Crystal & Symmetry & Case & Method & Remark & Result \\
\hline
the reaction HI* → H* + I* on Ir(111) precovered with 2.9 PF3 per nm² & - & 1.03 nm² cell & optB88-vdW//rev-vdW-DF2 & not checked against measurements & energy of reaction with all species adsorbed separately -1.56 eV \\
oxygen vacancy with incorporated fluorine near the interface between amorphous La$_2$O$_3$ and the amorphous SiO$_2$ beneath it & - & a-La$_2$O$_3$ side of interface 1, d = 1.8 Å & r2SCAN meta-GGA & one site in one model; the glass itself may hold the carrier; a lower electronic state wasn't relaxed; includes a wider rearrangement of the stack; the same calculation in HSE06 missed its lab check & ε(+1/-1) − E$_{VBM}$, a-La$_2$O$_3$ 3.56 eV \\
initially bare TiN(100), after 2.8 exchanges per nm² of N for 3 Cl & - & one impact of a neutral 25 eV Ar atom, incident along the normal, aimed at a point 0.1 Å from the highest Ti atom, on a line that passes 0.10 Å from Ti at the top and 0.09 Å from N 1.9 Å below the top, slab at 0 K, depths below the host's highest atom, negative above it & r2SCAN molecular dynamics & one trajectory, not a mean & total kinetic energy of the slab atoms after 174 fs 10.20 eV; total kinetic energy of the slab atoms after 258.2 fs 7.63 eV \\
Si on Al's site near the interface of amorphous Al2O3 on amorphous SiO2 & - & 4.9 Å into the amorphous Al2O3 from interface 2, at a site bonded to 5 O & r2SCAN meta-GGA & one site in one model; a metastable level in HSE06; the glass itself may hold the carrier; includes a wider rearrangement of the stack; not converged with the cell's size; the same calculation in HSE06 missed its lab check & ε(0/-1) − E$_{VBM}$, a-Al$_2$O$_3$ 3.69 eV \\
a-GaZnO (Ga:Zn = 1:2) & - & O atom (neighbours Ga at 1.85 Å (which has 4 O), Ga at 1.90 Å (4 O), Zn at 1.94 Å (4 O); 2.88 Å from the defect) at an O vacancy (charge +2; the missing O was bonded to 1 Ga and 3 Zn; nearest metals Zn at 2.1 Å, Ga at 2.3 Å, Zn at 2.5 Å, Zn at 2.7 Å and Zn at 2.9 Å) & LAK ΔSCF on r2SCAN geometries & not checked against measurements; a learned potential made the glass; includes a lasting rearrangement of the glass; without the cell's charged background, about 0.2 eV higher per unit of positive charge & O 1s binding energy relative to the average for oxygen in the defect-free film 0.86 eV \\
polar Pca2₁ phase of Hf$_{0.5}$Zr$_{0.5}$O$_2$ with 18.8 cat.% Tb and compensating vacancies on 4.69% of O sites & - & unstressed, one Hf$_{13}$Zr$_{13}$Tb$_6$O$_{61}$ SQS, +P to −P along the lowest unconstrained path located, 32 f.u. switched & r2SCAN+rVV10 & not checked against measurements; the polar phase is strongly distorted; a more distorted form of the stress-free polar phase is lower & activation barrier for ferroelectric switching 64.4 meV per formula unit \\
AlN (aluminum nitride) & - & defect pair of Be replacing Al and C replacing N, C1-symmetric defect with net charge +4 & RPBE at r2SCAN's lattice & - & mean C–N distance over 2 neighbors of the defect C atom in a 72-site cell with one k-point 1.406 Å; mean Be–N distance over 2 neighbors of the defect Be atom in a 72-site cell with one k-point 1.673 Å \\
the reaction SiH3Cl* → SiH2Cl* + H* on Si-terminated tetragonal MoSi2(112) precovered with 2.4 (CH3)3CN per nm² & - & 1.65 nm² cell & r2SCAN+rVV10//rev-vdW-DF2 & not checked against measurements & energy of reaction with all species adsorbed separately -1.03 eV \\
4H-silicon carbide & #186 & defect pair of a Si antisite on the C site and a H interstitial defect, at the h site of C, total magnetic moment 0 μ_B for q = +1 and 1 μ_B for q = 0, metastable configuration for q = +1 & HSE06 hybrid DFT & one charge is never the lowest (negative U); one vibration describes it poorly; such values missed their lab check & Huang–Rhys factor in charge state +1, starting from the geometry of charge state 0 12; 1D effective phonon energy ħΩ, charge +1, +1/0 CCD 75 meV; 1D effective phonon energy ħΩ, charge 0, +1/0 CCD 93 meV; luminescence band width at 0 K for capture of a hole by the defect with charge 0 0.47 eV \\
ordered AlSb$_{0.125}$As$_{0.875}$ & #216 & Ni interstitial defect, atomically ordered alloy, each species in equilibrium with its pure elemental phase & rev-vdW-DF2 with HSE06 band edges & a lower state may be missing; not checked against measurements & formation energy for E$_F$ in the middle of the band gap 1.15 eV; preferred defect charge q with the electron chemical potential at mid-gap 0.00 e \\
surface reaction Al(CH$_3$)$_3$(a) → Al(CH$_3$)$_2$(a) + CH$_3$(a) on Al-terminated RuAl(100) with F preadsorbed at 13.0 atoms nm⁻² & - & in-plane cell area 1.07 nm² & optB88-vdW//rev-vdW-DF2 & the same calculation in rev-vdW-DF2 missed its lab check on clean surfaces' barriers; the surface itself rearranges; the layer rearranges into a higher form than its reference, and a lower one may exist; an earlier saddle may be higher; it binds differently on the clean surface & change in apparent activation energy relative to the clean surface, both measured from the gas phase -0.52 eV \\
Si$_2$CN$_4$ (silicon carbodiimide nitride) & #41 & Bi replacing C & G0W0 from r2SCAN + r2SCAN relaxation energies & spin-orbit coupling matters here, and is left out; an unsure finite-size correction; the carriers may be the host's own; a charge may not be stable; the host's gap may be too narrow; not converged with the cell's size; not checked against measurements & (3-/2-) thermodynamic transition level above the valence band edge 5.79 eV \\
amorphous In-Ga-Zn oxide (In:Ga:Zn = 3:1:2) & - & O atom (bonded to 2 In and 2 Zn; 2.84 Å from the defect) at an O vacancy (charge +2; the missing O was bonded to 3 In; nearest metals In at 2.5 Å, In at 2.6 Å, In at 3.0 Å, Zn at 3.2 Å and Zn at 3.4 Å) & HSE06 on r2SCAN geometries & such values missed their lab check; a learned potential made the glass & nuclear quadrupole coupling constant C_Q of ¹⁷O -3.04 MHz \\
amorphous In-Ga-Zn oxide (In:Ga:Zn = 2:2:1) & - & O atom (of a hydroxyl; neighbours Ga at 1.97 Å (which has 5 O), Ga at 1.99 Å (5 O), Zn at 2.37 Å (5 O); H at 0.990 Å; 0.99 Å from the defect) at interstitial H (charge +1; as a hydroxyl; nearest metals Ga at 2.3 Å, Ga at 2.5 Å, Ga at 2.5 Å, In at 2.6 Å and Zn at 3.0 Å), 1 eV broadening, energy scale calibrated to ZnO's measured peak & LAK with a full core hole on r2SCAN geometries & not checked against measurements; a learned potential made the glass & absolute height of the 1st of 2 peaks in the oxygen K-edge absorption spectrum 1.27 Mb; X-ray absorption cross-section σ at the 2nd of 2 O K-edge peaks 0.42 Mb \\
ordered Hf$_{0.5}$Zr$_{0.5}$O$_2$ & #7 & Ag replacing Hf, polar orthorhombic phase, Hf and Zr in alternate (001) planes, charge -2, spin 1/2, about C1 symmetry, nucleus: O with 2 Zr at 2.12 to 2.19 Å, 1 Hf at 2.19 Å and 1 Ag at 2.21 Å, 2.21 Å from the atom with the most spin & PBEsol on HSE06 geometries & - & ¹⁷O A$_{iso}$ -37.5 MHz; anisotropic ¹⁷O hyperfine coupling constant b (A∥ = a + 2b) -15.5 MHz; local spin population from Voronoi analysis 0.098 electrons \\
CH3OH adsorbed on Rh(211) precovered with 1.7 (EtCp) per nm² & - & 1.78 nm² cell & optB88-vdW//rev-vdW-DF2 & the same calculation in rev-vdW-DF2 missed its lab check on clean surfaces & adsorbate binding energy (negative = attractive) -0.82 eV \\
Al$_3$Ni$_2$ & #164 & Mg replacing Al, most stable of the symmetry-inequivalent sites & r2SCAN meta-GGA & not checked against measurements & Mg impurity formation energy, referenced to bulk Mg and bulk Al 1.16 eV \\
amorphous InGaZnO_x (In/Ga/Zn molar ratio 1/3/2) & - & O atom (neighbours Ga at 1.81 Å (which has 5 O), Zn at 1.87 Å (5 O), Zn at 2.01 Å (4 O); 3.03 Å from the defect) at an O vacancy holding one H (charge +1; as H on metal; the missing O was bonded to 3 Ga; nearest metals Ga at 1.8 Å, Ga at 1.8 Å, Ga at 3.3 Å, Ga at 3.4 Å and Ga at 3.4 Å) & LAK ΔSCF on r2SCAN geometries & not checked against measurements; a learned potential made the glass; without the cell's charged background, about 0.2 eV higher per unit of positive charge & O 1s binding energy relative to the average for oxygen in the defect-free film -0.87 eV \\
SiH(GeH$_3$)(OH)-H + HF (Si-H cleavage in water, SiGe cluster model) & - & associative pathway, 3 additional explicit waters, etchant concentration 1 mol/L & ωB97M-V/SMD//B3LYP-D4 & this method missed its lab check; the change with temperature is unreliable & ΔG‡(80 °C, largest rise from reactants or any earlier minimum) 77.4 kJ/mol; base-10 logarithm of the per-bond Eyring rate in s⁻¹ at 80 °C and an etchant concentration of 1 mol L⁻¹ 1.4 \\
TiO$_2$(001) (anatase, hydroxylated, terminal OH at 4.7 nm⁻²) & - & C atom (in C2H8N, which has no bond to the surface; bonded to 3 H and N; one of 2 alike) of reacted HNMe2 (turned into C2H8N (with H from the slab, with no bond to the surface)), adsorption density 0.78 nm⁻² & HSE06 ΔSCF on r2SCAN+rVV10 geometries & the real surface's full reconstruction is left out; other products may be lower & C 1s binding energy (referenced to the vacuum level of the adsorbate-free surface, calibrated to one measured line) 292.54 eV \\
a-InZnO (In:Zn = 1:5) & - & Zn atom (bonded to 4 O; to 5 O without the defect; 2.46 Å from the defect) at an O vacancy (charge +2; the missing O was bonded to 4 Zn; nearest metals Zn at 2.0 Å, Zn at 2.1 Å, Zn at 2.3 Å, Zn at 2.5 Å and Zn at 3.3 Å) & HSE06 on r2SCAN geometries & such values missed their lab check; a learned potential made the glass; includes a lasting rearrangement of the glass & ⁶⁷Zn C_Q 41.4 MHz \\
bare amorphous HfO2 & - & Cl atom (bonded to Hf of the surface) of reacted HCl (split into Cl (on Hf) and H (on O)), coverage 0.84 per nm² & PBEsol ΔSCF on r2SCAN+rVV10 geometries & not checked against measurements; one small patch, and a learned potential made the glass; other products may be lower & Cl 2p3/2 BE shift (reference: Cl attached to H in HCl vapor) -3.74 eV \\
MgO (magnesium oxide) & - & defect pair of Li replacing Mg and N replacing O, charge +3, spin 1/2, about Cs symmetry, nucleus: Mg with 6 O at 1.97 to 2.15 Å and 1 N at 2.46 Å, 2.46 Å from the atom with the most spin & PBEsol on HSE06 geometries & - & C$_Q$(²⁵Mg) 2.68 MHz; local spin population from Voronoi analysis 0.005 electrons \\
monolayer H-MoTe2 on a polar monolayer of α-In2Se3 & - & 2×2 on √3×√3 cells, rotated by 30°, the polar layer strained to fit, as the polar layer's dipole switches from away from H-MoTe2 to toward it & rev-vdW-DF2 & not checked against measurements; rough, as the gap is nearly or fully closed & change in the electric potential rise from the lower to the upper vacuum region 1.871 V \\
Nb (niobium) & #229 & C interstitial at the 1/2⟨111⟩ edge dislocation, 1/2⟨111⟩(110) slip system, dislocation line along ⟨112⟩, one defect every 8.0 Å along the dislocation & DFT (PBEsol) & the same calculation in r2SCAN missed its lab check in other metals & binding energy to the dislocation (positive = attractive) 0.41 eV \\
anatase TiO$_2$ (101) (bulk I41/amd, free-standing slab, 6 cation layers) & - & 2×1 cell, bare, 2 Nd_Ti + 1 V_O per 39 Å² cell, dopants in the second cation layer & r2SCAN on r2SCAN+rVV10 geometries & the same calculation in r2SCAN+rVV10 missed its lab check; includes a move of the O vacancy to the surface & segregation energy from the film center, negative if favorable -0.096 eV per Nd \\
the aqueous cleavage of the Si-N bond of Si(NH2)2-NH in the ring Si(NH2)2NH(SiH2NH) (a cluster model of silicon nitride) by water (helped by H3PO4) & - & 3 further explicit waters, etchant at 1 mol/L, associative path & PBE0-D3(BJ)/SMD//B3LYP-D4 & this method missed its lab check; ωB97M-V's Si-N barriers are far below those from measured etch rates & ΔG‡(25 °C, largest rise from reactants or any earlier minimum) 15.3 kJ/mol; base-10 logarithm of the per-bond Eyring rate in s⁻¹ at 25 °C and an etchant concentration of 1 mol L⁻¹ 10.1 \\
a-SnO$_2$ & - & reaction Sn-O + NH3 → Sn-NH2 + H-O of one molecule with one Sn-O bond, one representative bond, d(Sn–O) = 2.07 Å, forming ∠Sn–O–Sn = 113° and 128°, attacked Sn bound to 5 O, leaving O to 3 Sn & PBE0-D3(BJ) on r2SCAN+rVV10 geometries & not checked against measurements; a learned potential made the glass; other bonds change too; the search is unsure in glasses with a metal; includes a lasting rearrangement of the glass & reactant complex energy with respect to the isolated molecule and the empty glass 1.40 eV \\
(Sc,P)-codoped HfO$_2$ in the non-polar Pbcn phase, with Sc on 6.25% and P on 6.25% of cation sites & - & fully relaxed, single Hf$_{28}$Sc$_2$P$_2$O$_{64}$ SQS & HSE06 on r2SCAN+rVV10 geometries & not checked against measurements & theoretical VBM–CBM gap (counting any defect levels) 5.79 eV \\
amorphous Al2O3 on amorphous InGaZn4O7 & - & Zn atom (bonded to 3 O at 2.00 to 2.05 Å and 1 Zn at 2.78 Å; 1.7 Å from the defect's centre; 1.4 Å into the amorphous InGaZn4O7 from the interface) at an O vacancy (charge 0; 2.2 Å into the amorphous InGaZn4O7 from the interface) in a stack & r2SCAN ΔSCF on HSE06 geometries & atoms' shifts narrowly missed their lab check; one small model of the interface & ΔE$_B$(Zn 2p) referenced to the average line position inside the a-InGaZn$_4$O$_7$ layer without the defect 0.42 eV \\
Si(100)-(2×1), with one Cl on each dimer atom & - & etch step (*Si)2(*SiCl)SiCl + HCl(g) → (*Si)(*SiCl)SiCl2 + *SiH (HCl breaking the Si-Si back bond; doped with As; As in place of a subsurface Si, two bonds from the site), 1.18 nm² cell & transition-state theory on rev-vdW-DF2//r2SCAN+rVV10 & r2SCAN+rVV10 missed its lab check on barriers; a lower path may exist; a state is metallic, and so sensitive to the k-mesh; for very heavy doping, and the dopant's effect is uncertain by about 0.1 eV; other bonds change too & log10(r/s⁻¹) for barrier crossing per vacant site from the gas at 1 Torr and 25 °C -19.9; log10(r/s⁻¹) for barrier crossing per vacant site from the gas at 1 Torr and 250 °C -10.1; log10(r/s⁻¹) for barrier crossing per vacant site from the gas at 1 Torr and 600 °C -4.9; log10 of the rate constant in s⁻¹ for reaction from the adsorbed state at 25 °C -13.8 \\
cerium-doped c-SrTiO$_3$ (Pm-3m) (Ce on 6.25% of Ti sites, 1.0×10²¹ Ce atoms per cm³) & - & periodic neutral impurities, r2SCAN lattice of the undoped host, spin-orbit coupling neglected & HSE06 on r2SCAN geometries & not checked against measurements; forms that distort the whole host were lower & change in VBM energy due to doping, with the host atom cores as reference -0.041 eV; spectral weight retained by the valence band edge 99 %; VBM weight on Ce 0.0 %; dopant-induced CB edge shift (host-core reference) 0.067 eV; unfolded spectral weight of the conduction band minimum 80 %; Ce contribution to the conduction band minimum 0.3 % \\